With r2SCAN meta-GGA, we obtain for Ba2CuO2Cl [R-3m] an elastic constant (C11) of 73.7 GPa, an elastic constant (C12) of 40.1 GPa, an elastic constant (C13) of 32.8 GPa, an elastic constant (C33) of 65.9 GPa, an elastic constant (C44) of 14.4 GPa and an elastic constant (C14) of 4.9 GPa. Calculations on Ca3Mn2V3O12 [Ia-3d] with HSE06 hybrid DFT yield a sizes of the largest moments within atomic spheres (Mn) of 4.14 μB and a sizes of the largest moments within atomic spheres (V) of 0.41 μB. With r2SCAN meta-GGA, we obtain for Zr [R-3m] a nearest neighbours (Zr–Zr) of 3.18 Å. Calculations on Mg3SiO4F2 [Pnma] with r2SCAN meta-GGA yield an electron density of states mass of 0.46 m_e, an effective density of conduction states at 300 K of 7.8e+18 per cm³, a distance to the next conduction band of 1.44 eV, a hole mass of 3.9 m_e, a hole density of states mass of 4.1 m_e and an effective density of valence states at 300 K of 2.1e+20 per cm³. With r²SCAN+rVV10, we obtain for C6H6N4O3Pb [P21/c] an energy above hull of 230 meV/atom, a cohesive energy of 4.87 eV/atom, a density of 3.19 g/cm³ and a formation energy with spin-orbit coupling of -0.298 eV/atom. Calculations on Sc3InAl [Cmcm] with r2SCAN meta-GGA yield a mean Bader charge (Sc) of 1.05 e, a mean Bader charge (In) of -1.55 e and a mean Bader charge (Al) of -1.17 e. Calculations on Tl2CaNb2O7 [C2/m] with HSE06 hybrid DFT yield a theoretical least direct gap of 3.40 eV, a theoretical band gap with spin-orbit coupling of 2.44 eV and a theoretical least direct gap with spin-orbit coupling of 3.40 eV. With r2SCAN meta-GGA, we obtain for TaCoIr [P6_3/mmc] an interband ε2 (3 eV) of 25 and an interband ε2 (5 eV) of 13. Calculations on Sc3RhIn2GaGe2 [Amm2] with r2SCAN meta-GGA yield a field gradient Vzz (Ga) of -9.70 ×10²¹ V/m², a field gradient's asymmetry (Ga) of 0.38, a quadrupole coupling size (Ga) of 40.1 MHz, a highest NQR line (Ga) of 20.5 MHz, a field gradient Vzz (Ge) of -7.82 ×10²¹ V/m² and a field gradient's asymmetry (Ge) of 0.10. Calculations on Ca2Bi10O17 [P1] with r²SCAN+rVV10 yield a formation energy of -1.59 eV/atom. With r2SCAN meta-GGA, we obtain for La21Mn8Sn7C12 [Fm-3m] an elastic constant (C11) of 110 GPa, an elastic constant (C12) of 38.5 GPa and an elastic constant (C44) of 43.4 GPa. With r2SCAN meta-GGA, we obtain for Nb2Mn3Ir [P6_3/mmc] a states at Fermi level with spin-orbit coupling of 0.65 per eV per atom and a cohesive energy with spin-orbit coupling of 5.10 eV/atom.